Simulation summary

crystal  theory  remark  result
C2H5 adsorbed on Ru/Si-terminated CsCl-type RuSi(110)  r2SCAN+rVV10//rev-vdW-DF2  the same calculation in rev-vdW-DF2 missed its lab check  reaction energy of formation from gaseous CH4 and gaseous H2 1.35 eV
adsorbed CH2C(CH2)CHO on Ru(0001)  r2SCAN+rVV10//rev-vdW-DF2  the same calculation in rev-vdW-DF2 missed its lab check  formation energy (gas-phase references: CH4, H2O, H2) 3.21 eV